Calculated properties

RuPdNi₂Si₄ (Pm)
functional: DFT-PBEsol
DOS within ~0.2 eV of EF: 0.247 states/eV per atom

PtNiSi (F4̄3m), under biaxial strain of +3% in the (110) plane, other dimensions fixed
functional: DFT-PBEsol
DOS within ~0.2 eV of EF: 0.537 states/eV per atom
mean Fermi speed: 5.444 10⁵ m/s
half-trace of the in-plane stress tensor (compression negative): 11.42 GPa

HS (P6₃mc)
functional: rev-vdW-DF2
DOS within ~0.2 eV of EF: 0.470 states/eV per atom
mean Fermi speed: 6.161 10⁵ m/s
energy per atom referenced to the P41212 structure: 352.0 meV atom⁻¹

Pb₄Sn₃Ge (P4̄3m)
functional: rSCAN
DOS within ~0.2 eV of EF: 0.167 states/eV per atom

Cr3Ga (Pm-3n)
functional: DFT-PBEsol
DOS within ~0.2 eV of EF: 0.665 states/eV per atom

AuInO₂ (P4mm)
functional: r2SCAN+D3(BJ)
DOS within ~0.2 eV of EF: 0.474 states/eV per atom
mean Fermi speed: 5.157 10⁵ m/s

GaAlNBi (Pmm2)
functional: AM05
DOS within ~0.2 eV of EF: 0.346 states/eV per atom
mean Fermi speed: 7.323 10⁵ m/s

In (Im3̄m)
functional: DFT-PBEsol
DOS within ~0.2 eV of EF: 0.450 states/eV per atom
mean Fermi speed: 15.40 10⁵ m/s
elastic constant C11: 42.49 GPa
elastic constant C12: 45.37 GPa
elastic constant C44: 12.17 GPa

Fe3Ni (Pm-3m), on the lattice of Fe3Pt
functional: DFT-PBE
DOS within ~0.2 eV of EF: 1.222 states/eV per atom
mean Fermi speed: 2.776 10⁵ m/s
spin polarisation near the Fermi level: -71.40 %
highest spin moment of any atom: 2.700 Bohr magnetons

IrCu₅ (C2/m), at the lattice parameters of NiCu₅
functional: vdW-DF
DOS within ~0.2 eV of EF: 0.577 states/eV per atom

FePtNi (P3m1)
functional: optB86b-vdW
DOS within ~0.2 eV of EF: 0.895 states/eV per atom
mean Fermi speed: 3.898 10⁵ m/s
spin polarisation near the Fermi level: -58.84 %
highest spin moment of any atom: 2.785 Bohr magnetons

fluorite-type NiSi₂, +2% strain along the [111] axis, no transverse cell relaxation
functional: DFT-PBEsol
DOS within ~0.2 eV of EF: 0.304 states/eV per atom
mean Fermi speed: 6.564 10⁵ m/s
strain energy Es: 4.143 meV atom⁻¹
stress along the uniaxial loading direction (positive for tension): 5.119 GPa

NiCo2Si6 (Immm)
functional: PW91
DOS within ~0.2 eV of EF: 0.230 states/eV per atom

MoRu9 (P-6m2)
functional: DFT (r2SCAN)
DOS within ~0.2 eV of EF: 0.823 states/eV per atom

MnFePd6 (Fm-3m), on the lattice of MnFeNi6
functional: DFT-PBE
DOS within ~0.2 eV of EF: 1.182 states/eV per atom
highest spin moment of any atom: 3.556 Bohr magnetons

MnTiSe₂Br₂ (Pmm2)
functional: rev-vdW-DF2
DOS within ~0.2 eV of EF: 0.471 states/eV per atom
spin polarisation near the Fermi level: 31.39 %
highest spin moment of any atom: 3.868 Bohr magnetons

Te (Pm3̄m), pressurized to 1.5 GPa
functional: DFT (LDA)
DOS within ~0.2 eV of EF: 0.548 states/eV per atom

Mo (Fm3̄m)
functional: DFT-PBEsol
DOS within ~0.2 eV of EF: 1.234 states/eV per atom
mean Fermi speed: 5.562 10⁵ m/s

W₂N (I4₁/amd)
functional: PW91
DOS within ~0.2 eV of EF: 0.563 states/eV per atom

CoPtNi (P3m1)
functional: DFT-PBE
DOS within ~0.2 eV of EF: 1.143 states/eV per atom
mean Fermi speed: 3.341 10⁵ m/s
spin polarisation near the Fermi level: -69.96 %
highest spin moment of any atom: 1.893 Bohr magnetons

BaPd2Sb2 (P4/mmm), +2% biaxial strain in the (001) plane, other dimensions held
functional: DFT (LDA)
DOS within ~0.2 eV of EF: 0.384 states/eV per atom

SiGe (P6₃/mmc)
functional: GFN1-xTB (tight binding)
DOS within ~0.2 eV of EF: 0.460 states/eV per atom
mean Fermi speed: 6.459 10⁵ m/s
Hill shear modulus: 35.18 GPa
Young's modulus (Voigt–Reuss–Hill average): 94.90 GPa
energy per atom referenced to the R3̄m structure: 386.6 meV atom⁻¹

SrZrC₂I₂ (Cm), +1.6% (001) biaxial strain
functional: DFT (LDA)
DOS within ~0.2 eV of EF: 0.340 states/eV per atom
strain energy Es: 3.166 meV atom⁻¹
half-trace of the in-plane stress tensor (compression negative): 1.427 GPa

rhombohedral Sb (R-3m), -3% biaxial strain in the (10-10) plane
functional: DFT (LDA)
remark: doubtful
DOS within ~0.2 eV of EF: 0.085 states/eV per atom